First-principles data

With ωB97M-V/SMD//B3LYP-D4, we obtain for the second transition state in the aqueous cleavage of the Ti-N bond of Ti(OH)3-NHTi(OH)3 (a cluster model of the oxidised surface of a nitride of Ti) by HF (3 further explicit waters, etchant at 1 mol/L, a path on which the metal first binds the new group; at this point: Ti-N breaks) an IAO-derived charge of the titanium center of 1.56 e and an IAO atomic charge on the departing N atom of -0.89 e.